Simulation summary

P4/mbm Nb3Si2(100) on P63mc CdSe(10-10) by r2SCAN+rVV10 (remark: this method failed a lab check: work of separation) => separation work 1.82 J/m²